{"compound": "the gas-phase ligand exchange WHF5 + AlH3 → WH2F4 + AlH2F", "method": "ωB97X-D3(BJ)", "W-H distance (new bond, first product) [angstrom]": 1.67, "BO_Mayer(W–H) of the new bond in product 1": 0.94, "first product's Hirshfeld charge on tungsten [e]": 0.83, "interatomic distance R(Al-F) of the newly created bond in the second product [angstrom]": 1.66, "Mayer bond order (MBO) of the newly formed Al–F bond in the second product": 1.08, "Hirshfeld charge at the Al center of the second product [e]": 0.61}
{"compound": "the gas-phase ligand exchange WO2Cl2 + AlH(CH3)2 → WH(O)2Cl + Al(CH3)2Cl", "method": "ωB97X-D3(BJ)", "W-H distance (new bond, first product) [angstrom]": 1.72, "BO_Mayer(W–H) of the new bond in product 1": 0.97, "first product's Hirshfeld charge on tungsten [e]": 0.77, "interatomic distance R(Al-Cl) of the newly created bond in the second product [angstrom]": 2.11, "Mayer bond order (MBO) of the newly formed Al–Cl bond in the second product": 1.14, "Hirshfeld charge at the Al center of the second product [e]": 0.58}